{"compound": "ordered Cd0.2Zn0.8O (100) surface", "space_group": "I-4", "system": "3.7 Å thick film", "method": "HSE06", "surface energy per unit area [J/m²]": 1.8}
{"compound": "PtNi3 (11-20) surface", "space_group": "R-3m", "system": "7.8 Å thick film", "method": "PBEsol", "surface energy per unit area [J/m²]": 2.4}
{"compound": "NiB (001) surface", "space_group": "Pnma", "system": "11.8 Å thick film", "method": "r2SCAN", "surface energy per unit area [J/m²]": 2.0}
{"compound": "CoAgAl2", "space_group": "I-4m2", "system": "(100) surface, 7.3 Å film", "method": "r2SCAN", "surface energy per unit area [J/m²]": 1.6}